Calculated properties

crystal, system, method, remark, result
P on Si's site with added H near the interface of Si4O5N2 on Si(001), 1.0 Å into the Si from interface 1, HISS, one site in one model; not checked against measurements, passivation reaction energy (negative if exothermic) exchanging atoms with H2 molecules (Fermi level at mid-gap of Si) -0.08 eV
N-vacancy–H complex near the interface of h-BN on a single WSe₂ layer, 1.9 Å into the h-BN from interface 1, HSE06+D3(BJ), one site in one model; includes a wider rearrangement of the stack; its depth differs with its charge; not checked against measurements, passivation reaction energy (negative if exothermic) exchanging atoms with H2 molecules (Fermi level at mid-gap of monolayer WSe2) -0.91 eV
V_O + 2 H near the a-Al₂O₃/a-SiO₂ interface, 1.7 Å into the amorphous SiO2 from interface 1, HISS, one site in one model; not checked against measurements, passivation reaction energy (negative if exothermic) exchanging atoms with H2 molecules (Fermi level at mid-gap of amorphous Al2O3) -1.45 eV
N on Si's site with added H near the interface of nitrided SiO2 on 4H-SiC(11-20), 2.3 Å into the 4H-SiC from interface 1, r²SCAN, one site in one model; includes a wider rearrangement of the stack; the passivant doesn't stay bonded at the defect; not checked against measurements, passivation reaction energy (negative if exothermic) exchanging atoms with H2 molecules (Fermi level at mid-gap of 4H-SiC) -0.78 eV